At the hybrid DFT (HSE06) level, C_O-C_O in baddeleyite-type HfO₂ (charge -1, spin 1/2, on the O site with 4 Hf at a mean 2.20 Å and the O site with 3 Hf at a mean 2.08 Å, about C1 symmetry, nucleus: Hf with 5 O at 2.03 to 2.46 Å and 2 C at 2.12 to 2.17 Å, 2.17 Å from the atom with the most spin) (remark: hardly checked against measurements for such a metal; the orbital term is left out, and may be large; the isotropic part lacks core polarization) shows a ¹⁷⁷Hf isotropic hyperfine parameter a_iso of -12.6 MHz and a ¹⁷⁷Hf dipolar HFC A_dip (A∥ = A_iso + 2A_dip) of -0.46 MHz. According to DD-PBE0 on HSE06 geometries, Al_Hf-v_O in HfZrO₄ [Pc, monoclinic] (polar orthorhombic phase, Hf and Zr in alternate (001) planes, charge 0, spin 1/2, on the O site with 2 Hf and 2 Zr at a mean 2.19 Å, about C1 symmetry, nucleus: Hf with 6 O at 2.03 to 2.21 Å, with the most spin) (remark: hardly checked against measurements for such a metal; the isotropic part lacks core polarization) has a ¹⁷⁷Hf isotropic hyperfine parameter a_iso of 125 MHz and a ¹⁷⁷Hf dipolar HFC A_dip (A∥ = A_iso + 2A_dip) of 10.5 MHz. At the r2SCAN on HSE06 geometries level, a vacancy of O next to a vacancy of O in HfSiO4 [I41/amd] (charge -3, spin 1/2, about C1 symmetry, nucleus: Hf with 6 O at 2.19 to 2.68 Å and 1 Hf at 3.06 Å, with the most spin) (remark: hardly checked against measurements for such a metal; the orbital term is left out, and may be large; the isotropic part lacks core polarization) shows a ¹⁷⁷Hf isotropic hyperfine parameter a_iso of -32.3 MHz and a ¹⁷⁷Hf dipolar HFC A_dip (A∥ = A_iso + 2A_dip) of -8.29 MHz.